DFT results

Crystal	Space group	Case	Functional	Remark	Result
amorphous HfO2 with 6.7 OH/nm²	-	bis(ethylcyclopentadienyl)ruthenium adsorbed on a full inhibitor layer of butanethiol (bound by BuSH + OH* → C4H9S* + H2O; 3.3 per nm²), 1.19 nm² surface unit cell	transition-state theory on r²SCAN+rVV10	not checked against measurements; one patch of a glass that a learned potential made; with estimated vibrations	Arrhenius activation energy for molecular desorption (250 °C) 0.70 eV; base-10 logarithm of the Arrhenius A factor for non-dissociative desorption in s⁻¹ at 250 °C 18.2; log10 of the rate constant for non-dissociative desorption in s⁻¹ at 150 °C 9.9; log10 of the rate constant for non-dissociative desorption in s⁻¹ at 250 °C 11.5; log10 of the rate constant for non-dissociative desorption in s⁻¹ at 350 °C 12.6
a-InGaZnO4 at a low density of 5.53 g/cm³	-	O atom (neighbours Zn at 1.88 Å (which has 4 O), In at 2.06 Å (5 O), In at 2.13 Å (6 O); 3.4 Å from the defect) at an O vacancy (charge +1; the missing O was bonded to 2 In and 1 Ga; nearest metals Ga at 1.3 Å, In at 1.9 Å, In at 2.7 Å, Ga at 3.3 Å and Zn at 3.6 Å)	r²SCAN	a learned potential made the glass; this form is never the stable one in HSE06	s contribution to the local spin moment in the PAW sphere 0.004 electrons; l = 1 projected spin population in the atom's PAW augmentation sphere 0.051 electrons
vapor-phase conversion of TaF5 and SiCl3 into TaF4 and SiCl3F by an abstraction mechanism	-	-	transition-state theory with Eckart tunneling on ωB97M-V//ωB97X-D3(BJ)	not checked against measurements; a lower saddle may exist; strong spin-orbit coupling is left out	log10(k_∞/cm³ molecule⁻¹ s⁻¹) at 100 °C -17.2; log10(k_∞/cm³ molecule⁻¹ s⁻¹) at 200 °C -16.8; log10(k_∞/cm³ molecule⁻¹ s⁻¹) at 300 °C -16.5; log10(k_∞/cm³ molecule⁻¹ s⁻¹) at 400 °C -16.2
aqueous-phase reaction between HCl and Si2H6 forming SiH3Cl and SiH4	-	solutes in molecular (undissociated) form, 1 M in pure water, implicit solvation only	ωB97M-V/C-PCM//B3LYP-D4	checked against only a few measurements	free-energy change ΔG from reactants to products at 25 °C -87.4 kJ mol⁻¹
Au4 In2 K1	I4/mcm, No. 140	r²SCAN geometry	LAK + Boltzmann transport with a constant mean free path	the same calculation in r2SCAN missed its lab check; so anisotropic that a polycrystal's value can lie far from the mean	apparent Hall density at T = 295 K based on the magnitude of the average R_H 3.98 ×10²² cm⁻³; Hall mobility per nm of mean free path at 295 K 0.862 cm²/(V s)
amorphous phase of In-Ga-Zn-O with 4:2:3 cation stoichiometry	-	In atom (neighbours O at 2.05, 2.05, 2.06 and 2.16 Å; nearest metal Zn at 3.24 Å; 3.5 Å from the defect) at an O vacancy (charge +2; the missing O was bonded to 2 In, 1 Ga and 1 Zn; nearest metals Zn at 2.0 Å, In at 2.2 Å, Ga at 2.3 Å, In at 2.6 Å and Zn at 3.1 Å)	r²SCAN ΔSCF	not checked against measurements; a learned potential made the glass; without the cell's charged background, about 0.2 eV higher per unit of positive charge	indium 3d core-level binding energy minus its mean value in the film without defects 0.69 eV
Σ21 (111) twist grain boundary in fcc Ag	-	-	GGA-PBEsol	the same calculation in r2SCAN missed its lab check; sensitive to the k-points	interfacial energy of the grain boundary 0.254 J m⁻²
a free-standing (001) film of 8 cation layers cut from tetragonal (P42/nmc) Hf0.5Zr0.5O2	-	indexed on a 3.6 × 3.6 × 5.2 Å cell, Hf and Zr in alternate planes, with 2 × (O replaced by 2 F) on each face per 26 Å² cell	HSE06 on r²SCAN+rVV10 geometries	not checked against measurements; the film left that phase as it relaxed, and what it became depends on the search; the k-mesh can miss a band edge	ionization energy averaged over both surfaces 9.43 eV; electron affinity averaged over both surfaces 3.58 eV; calculated band gap (counting any surface states) 5.85 eV
amorphous MoO3 with 4.1 × 10¹⁴ OH/cm² (model of Mo native oxide)	-	reaction OH* + BuSH → SBu* + H2O (BuSH = butanethiol), A = 1.46 nm², P = 10 Pa	transition-state theory on rev-vdW-DF2//r²SCAN+rVV10	this method missed its lab check on sticking probabilities; one patch of a glass that a learned potential made; with estimated vibrations	log10 of the forward rate constant from the adsorbed state (s⁻¹) at 250 °C 5.0
reaction Hdmpd* → dmpd* + H* on Ru(10-11)	-	Hdmpd: 2,4-dimethyl-1,3-pentadiene, dmpd: 2,4-dimethylpentadienyl	r²SCAN+rVV10//rev-vdW-DF2	the same calculation in rev-vdW-DF2 missed its lab check	transition-state energy relative to the adsorbed reactant 0.35 eV; apparent activation barrier, referenced to the gas-phase reactant -2.85 eV
anatase (titania)	-	platinum-for-titanium substitution (Pt_Ti)	HSE	spin-orbit coupling matters here, and is left out; less sure for a partly filled d or f shell; the host's gap is unsure	charge-state transition level (0/2−) referenced to the VBM 3.34 eV; charge-state transition level (0/2−) under the CBM 0.34 eV
Ti3P-type Nb3Si	P4_2/n, No. 86	-	rev-vdW-DF2	-	ΔH_f(298 K), harmonic approximation -0.418 eV per atom
silicon (Si)	-	indium–aluminum defect pair (In_Si–Al_Si), most stable configuration of each charge state	HSE	-	charge-state transition level (0/−) referenced to the VBM 0.64 eV; d(E_T − E_V)/dp, 0/-1 level -5 meV/GPa; pressure coefficient of E_C − ε(0/-1) -13 meV/GPa
phosphorus-doped oxide (PSG) with 1 P per 8 Si (Si32P4O74 cell)	-	reaction P-O + HCl → P-Cl + H-O of one molecule with one P-O bond, at one 1.57 Å bond picked as typical, with the attacked P bonded to 4 O, and the leaving O to 1 P and 1 Si at an angle of 122° to the bond, before the molecule comes	r²SCAN+rVV10	the glass is a bond-switching model	QTAIM charge of the attacked P center 3.77 e; Bader charge on the leaving O atom -1.59 e
non-crystalline Si3N4 with 4.3 surface NH2 and 4.3 surface NH per square nanometer	-	reaction [C4H10O3Si]H* + MoO2Cl2 → [C4H10O3Si]MoO2Cl* + HCl at a full inhibitor layer of butyltrihydroxysilane (bound by Si(nBu)(OH)3 + NH2* → SiC4H11O3* + NH3; 3.4 per nm²), less one molecule per cell,, A = 1.16 nm², P = 10 Pa	transition-state theory on rev-vdW-DF2//r²SCAN+rVV10	not checked against measurements; its edge-sharing tetrahedra may be unusually reactive; one patch of a glass that a learned potential made; the reference layer relaxed to a lower form; the slab has a lower form; with estimated vibrations	log10 of the forward rate constant from the adsorbed state (s⁻¹) at 400 °C 5.6
elementary step CH3NCH2CH* → CH3N* + CH2CH* on NiSi(111) with mixed Ni/Si termination	-	-	optB88-vdW//rev-vdW-DF2	the same calculation in rev-vdW-DF2 missed its lab check	transition-state energy relative to the adsorbed reactant 1.30 eV
amorphous SiO2 with 4.1 OH/nm²	-	bis(acetylacetonato)dicarbonylruthenium adsorbed on a full inhibitor layer of bis(dimethylamino)dimethylsilane (bound by SiMe2(NMe2)2 + H* → SiC4H12N* + C2H7N; 2.1 per nm²), less one molecule per cell,, 1.45 nm² surface unit cell	r²SCAN+rVV10	one patch of a glass that a learned potential made; the reference layer relaxed to a lower form; the slab has a lower form	shortest O–H distance between the molecule and the surface (O in the molecule, H in the surface) 1.67 Å; height of the precursor Ru atom above the topmost heavy atom of the undisturbed layer 0.2 Å; adsorbate net charge from Bader analysis 0.02 e
hydrogenated amorphous silicon carbonitride (SiCN:H) with 21% H (modelled as Si46N32C26H28)	-	one CO molecule, at one cell's lowest site, centred 2.16 Å from the nearest atom of the undisturbed glass, closest contact O to H 2.48 Å	r²SCAN+rVV10	not checked against measurements; the glass is a bond-switching model; bonds of the glass change; for the intact gas, which may also react with the glass; counted from a lower form of the glass	solution energy E_sol (gas-phase reference, negative = bound) -0.37 eV; change in zero-point energy on dissolution 0.03 eV
molybdenum tetraphosphide (MoP4)	C2/c, No. 15	geometry optimized at the r²SCAN level, axis convention a < c < b	GGA-PBEsol	-	mean Fermi velocity v_F 3.62 ×10⁵ m/s
Au1 Ba1 Sn3	I4mm, No. 107	r²SCAN geometry	r²SCAN + SOC	-	mean Fermi velocity v_F 10.4 ×10⁵ m/s
F⁻ production by DEA to gas-phase SiFBrI2 with SiBrI2 as the neutral fragment	-	-	B2GP-PLYP-D3(BJ)//ωB97X-D3(BJ)	not checked against measurements	thermochemical onset at 0 K 2.78 eV
gaseous ZrCl3(NC4H8)	-	name: trichloro(pyrrolidino)zirconium	ωB97X-D3(BJ)	-	∠(Cl–Zr–N)_max 108 °
gold (Au)	Fm-3m, No. 225	interstitial carbon at an intrinsic stacking fault on the (111) plane	PBEsol on rescaled r²SCAN geometries (VASP)	not checked against measurements	E_seg at the most favorable fault site, negative for attraction to the fault -0.404 eV
amorphous phase of In-Ga-Zn-O with 2:1:2 cation stoichiometry	-	O atom (bonded to 1 In, 1 Ga and 2 Zn; 2.72 Å from the defect) at an O vacancy holding one H (charge -1; as H on metal; the missing O was bonded to 1 In, 1 Ga and 1 Zn; nearest metals Ga at 1.8 Å, Zn at 2.0 Å, In at 2.5 Å, Zn at 3.0 Å and Zn at 3.3 Å)	HSE06 on r²SCAN geometries	such values missed their lab check; a learned potential made the glass; it may ionize in a larger cell; metals trap two of the electrons, and in HSE06 such forms are almost never as stable as charge +1; includes a lasting rearrangement of the glass	¹⁷O quadrupolar coupling constant C_Q -3.05 MHz